{"compound": "CsLaCdTe3", "space_group": "Cmcm, orthorhombic", "system": "uniaxial strain ∥ [100]: +0.75%", "method": "DFT (PBEsol)", "energy relative to the unstrained cell [meV/atom]": 0.225, "uniaxial stress, positive in tension [GPa]": 0.279}
{"compound": "CrSnO2", "space_group": "P63/mmc, hexagonal", "system": "90° spin spiral", "method": "AM05", "largest spin moment on one atom [μB]": 2.836, "energy relative to the parallel start [meV per Cr atom]": 1.708}
{"compound": "SiGe2", "space_group": "C2221, orthorhombic", "method": "M11-L", "calculated band gap [eV]": 1.03}
{"compound": "PbCdSn4S6", "space_group": "P2/m, monoclinic", "method": "optPBE-vdW", "formation energy [eV per atom]": -0.59}
{"compound": "Mn2TaS4", "space_group": "C2/m", "method": "r2SCAN meta-GGA", "remark": "doubtful: it relaxed to a cell whose proportions differ from the given one's by over 8%", "density of states within about 0.2 eV of the Fermi level [states/eV per atom]": 0.218, "spin polarisation near the Fermi level [%]": -24.76, "largest spin moment on one atom [μB]": 4.256}
{"compound": "Fe5Co2Ni", "space_group": "I4/mmm, tetragonal", "system": "(001) plane strained biaxially by -2%", "method": "r2SCAN meta-GGA", "calculated band gap [eV]": 0.00}
{"compound": "TiRhCoCu", "space_group": "Pmmm, orthorhombic", "method": "DFT-LDA", "orbital moment of the most magnetic element [μB]": 0.060}
{"compound": "MgMoF6", "space_group": "P63/mmc, hexagonal", "method": "r2SCAN meta-GGA", "formation energy [eV per atom]": -2.50}
{"compound": "Li5PTe", "space_group": "P4/mmm, tetragonal", "method": "DFT (PBEsol)", "formation energy [eV per atom]": -0.77}
{"compound": "AgAl3P2Se2", "space_group": "P-4m2, tetragonal", "system": "keeping the AgAl3As2Se2 lattice", "method": "r2SCAN meta-GGA", "mean electron effective mass [electron masses]": 0.42}
{"compound": "Sr2CaMgCu4Sb4", "space_group": "C2/m, monoclinic", "method": "HSE06 hybrid DFT", "remark": "doubtful: it includes the strain energy of another functional's geometry", "formation energy [eV per atom]": -0.69}
{"compound": "Pt5Ni7", "space_group": "Cm, monoclinic", "method": "DFT (PBEsol)", "volume [Å³ per atom]": 12.5}
{"compound": "Ti3Ni4", "space_group": "I4/mmm, tetragonal", "method": "PET-OMat-S (machine-learned potential)", "remark": "without LO-TO splitting", "highest zone-center phonon frequency [cm⁻¹]": 268}
{"compound": "Ba2Zn7Ga", "space_group": "P-4m2", "method": "DFT (PBEsol)", "density of states within about 0.2 eV of the Fermi level [states/eV per atom]": 0.670}
{"compound": "SnGeSe3", "space_group": "P-31m, trigonal", "method": "r2SCAN+rVV10", "density of states within about 0.2 eV of the Fermi level [states/eV per atom]": 0.406, "shear modulus (Hill average) [GPa]": 14.04, "Young's modulus (Hill average) [GPa]": 36.60, "elastic constant C11 [GPa]": 76.26, "elastic constant C12 [GPa]": 31.46, "elastic constant C13 [GPa]": 14.68}
{"compound": "Lu2O3", "space_group": "Cmcm", "system": "-1% biaxial strain in the (010) plane", "method": "HSE06 hybrid DFT", "calculated band gap [eV]": 4.05, "experiment": "unstrained Lu2O3 (Ia-3): band gap 5.5 eV"}